First-principles data

## Y4CuO7 (C2/m)
HSE06 results
electronic dielectric constant: 4.21
refractive index: 2.05
refractive index anisotropy (Δn): 0.195
R (below Eg): 0.119
electronic polarizability αe: 19.1 Å³ per formula unit